crystal  space group  case  theory  remark  result
BaYZn<sub>2</sub>Ge<sub>2</sub>  #164  (11-20) surface, thickness t = 8.5 Å  rev-vdW-DF2  -  electronic DOS in a window of about ±0.2 eV centered on the Fermi energy 0.674 states/eV per atom
K₂RbI₃  P3̄m1  (101̄0) facet, slab thickness = 13.1 Å  HSE03  -  electron affinity (EA) 1.93 eV
CoFe2Se4  C2/m  (010) surface, 6.9 Å film  PBEsol  -  nearest-neighbor distance averaged over all atoms 2.260 Å; geometric slab thickness excluding atomic radii 5.449 Å; smallest interatomic separation 2.205 Å
Ir<sub>3</sub>PtGe<sub>4</sub>  #6  neutral Pt monovacancy (V<sub>Pt</sub>), 32-atom simulation cell  BLYP  -  electronic DOS in a window of about ±0.4 eV centered on the Fermi energy 0.360 states/eV per atom
MoInO<sub>4</sub>  #65  (010) surface, thickness t = 13.6 Å  PET-OMat-S (machine-learned potential)  -  surface energy γ 0.54 J/m2
ZnCuO2  P4/mmm  -  vdW-DF-C09  doubtful: the differences between the cells may be largely numerical noise or rounding  isotropic shear modulus μ (Hill approximation) 74.63 GPa; Hill-averaged Young's modulus 200.2 GPa
Cu3Au-type MnPt<sub>3</sub>  -  substitutional Fe on the Mn site (Fe<sub>Mn</sub>), 1 out of 8  SOGGA  -  spin polarization near E<sub>F</sub> 26.61 %; total spin moment per cell 33.93 Bohr magnetons; largest local magnetic moment (spin contribution) 3.708 Bohr magnetons
Bi<sub>2</sub>Te<sub>2</sub>Se  #11  (010) surface, thickness t = 10.8 Å  BLYP  doubtful: the cell's symmetry or starting geometry may have kept it from a lower structure  ionization energy 4.86 eV
FeTeO3F  P21/c  (001) surface, 18.5 Å film  HSE12s  not the ground state  net magnetic moment μ 0.83 Bohr magnetons per atom
WAg  Cmme  (100) surface, 7.9 Å film  r2SCAN+SOC  -  theoretical electronic band gap 0.00 eV
orthorhombic SrCuO<sub>2</sub>  -  (100) surface, thickness t = 7.2 Å  HISS  doubtful: it includes the strain energy of another functional's geometry  surface energy γ 0.96 J/m2
Li<sub>4</sub>SeO<sub>5</sub>  #15  (001) surface, thickness t = 3.9 Å  HSE06  -  electron affinity (EA) 1.75 eV